Formula  Symmetry  Case  Functional  Remark  Result
bare Ge(100), with buckled dimers (p(2×2))  -  Al atom (in CH3Al; bonded to C, and to 3 Ge of the surface) of the adsorbed product of the step AlMe2* → AlMe* + Me* (earlier: AlMe3 monomer dissociates at its bond to Me), coverage 0.78 per nm²  r²SCAN ΔSCF on r²SCAN+rVV10 geometries  its lab check passed, but had no case like this; its calibration, in a metal, may not carry over; the product may have lower forms  Al 2p3/2 binding energy (referenced to the vacuum level of the adsorbate-free surface, calibrated to one measured line) 77.84 eV
H-decorated O vacancy near the interface of amorphous HfO2 on amorphous InGaZnO4  -  6.3 angstroms inside the InGaZnO4 (amorphous) from interface 1  hybrid DFT (HSE06)  one site in one model; the passivant doesn't stay bonded at the defect; its depth differs with its charge  spin-only total magnetic moment of the supercell, charge state +2 1 μ_B; length of the shortest bond formed by the H atom, with O, charge state +2 1.016 Å; net atomic charge on the H atom from IAO population analysis, charge state +2 0.37 e; maximum Hirshfeld spin moment on a single atom (Ga), charge state +2 0.36 μ_B
beta-silicon nitride  -  Hf-O pair (Hf_Si–O_N), charge state -3, at the N site coordinated by 3 Si at 1.73–1.74 Å  DFT (r2SCAN)  -  Si Bader charge (mean of 2 atoms, 2.2 Å from defect centre) 1.83 e; QTAIM charge of a single Si atom 2.4 Å away from the defect centre 3.08 e; N Bader charge (mean of 2 atoms, 2.5 Å from defect centre) -2.18 e; N Bader charge (mean of 2 atoms, 2.8 Å from defect centre) -2.31 e; QTAIM charge of a single N atom 3.0 Å away from the defect centre -2.21 e; QTAIM charge of a single N atom 3.2 Å away from the defect centre -2.30 e
a-GaZnO (Ga:Zn = 5:1)  -  O atom (bonded to 1 Ga and 2 Zn; 3.09 Å from the defect) at an O vacancy holding one H (charge -1; as H on metal; the missing O was bonded to 2 Ga and 1 Zn; nearest metals Ga at 1.4 Å, Ga at 1.8 Å, Zn at 2.8 Å, Ga at 3.2 Å and Ga at 3.3 Å)  DFT (r2SCAN)  not checked against measurements; a learned potential made the glass; metals trap two of the electrons; without the cell's charged background, about 0.2 eV higher per unit of positive charge; with the core hole its sign may differ  initial-state O 1s core-level shift (CLS) from the mean O binding energy in the defect-free film -0.39 eV; initial-state chemical shift of the O 1s XPS binding energy from the same atom's defect-free value 0.12 eV
iridium monosilicide  Pnma  Ar bound to the Ir vacancy, Ar coordinated by 1 Ir and 5 Si, host Si displaced from the lattice sites  PBEsol on rescaled r²SCAN geometries  not checked against measurements; the small cell strains the interstitial, raising its energy  ZPE-uncorrected E_bind(Ar_i–vacancy) with attraction taken as positive 2.48 eV; Ar–vacancy binding energy (relative to interstitial Ar, positive for attraction, with r2SCAN ZPE correction) 2.47 eV
O-substituted 3C-SiC (F-43m) at a doping level of 1.5×10²¹ atoms/cm³ (3.12% of C lattice positions)  -  periodic dopant array, charge state q = 0, cell fixed to the undoped r2SCAN lattice, local symmetry 3m, no SOC  HSE06 on r²SCAN geometries  not checked against measurements; another form is close in energy, and other methods may prefer it  doping-induced valence band edge shift (aligned at the host cores) -0.131 eV; spectral weight P_Km(k) of the valence band edge state 96 %; O character of the VBM 0.8 %; ΔE_C on doping (host-core aligned) -0.180 eV; spectral weight retained by the conduction band edge 96 %; fraction of the conduction band edge state on oxygen 1.5 %
ditungsten carbide  P-31m  vacancy-assisted Ir migration, substituting for W, as a complex with a vacant W site  RPBE on r²SCAN geometries  not checked against measurements  impurity–vacancy binding energy (positive if attractive) 0.43 eV
Ir(111) (clean surface)  -  ordered monolayer of the thiol C11H24OS (R-SH → RS* + ½ H2, R = 11-hydroxyundecyl), 3.93 molecules per square nanometre, with 1 in the computational cell  rev-vdW-DF2  -  gauche defect count of the molecular tails 0 per cell; average number of molecule–surface bonds 3 per molecule; bond length ⟨r(S_mol–Ir_surf)⟩ 2.56 Å